Simulation summary

| Formula | Space group | System | Method | Result |
|---|---|---|---|---|
| Ti6Rh7Al16 | Fm-3m | Ni substituting for Rh (site 1 of 2), 1 in 7 | r²SCAN | DOS near EF (about ±0.4 eV) 0.469 states/eV per atom |
| La3Cu4P4 | Immm | neutral C interstitial, 33-atom cell | r²SCAN | displacement d_max of the most displaced host atom 0.126 Å |
| VSn3S4Te4 | P3m1 | - | optB86b-vdW | DOS near EF (about ±0.4 eV) 0.537 states/eV per atom; spin polarization near EF 26.26 %; largest on-site spin moment 1.338 Bohr magnetons |
| W2Mo3S4Se6 | Cm | sheet, 1 layer | rVV10 | cleaving energy 0.45 J/m² |